Calculated properties

Q: What does PBEsol give for intermetallic W$_{6}$SnPb (F4$_{1}$32) (2 + 2 superlattice)?
A: The reflectivity at 589 nm is 54.84 %, the index of refraction at 589 nm is 4.332, the absorption index k at 589 nm is 3.153, the index of refraction at 193 nm is 1.882 and the absorption index k at 193 nm is 2.266.